{"compound": "ordered Cs0.5Rb1.5PF5", "space_group": "Pmm2, No. 25", "method": "PBEsol", "formation energy [eV/atom]": -2.55}
{"compound": "MoSn3S4Se4", "space_group": "Pm, No. 6", "method": "rev-vdW-DF2", "formation energy [eV/atom]": -0.41}
{"compound": "CaAu4Hg2", "space_group": "I4/mmm, No. 139", "method": "WC", "remark": "doubtful: it includes the strain energy of another functional's geometry", "formation energy [eV/atom]": -0.40}
{"compound": "Cu2HgSnTe4", "space_group": "I-42m", "method": "SOGGA", "formation energy [eV/atom]": -0.09}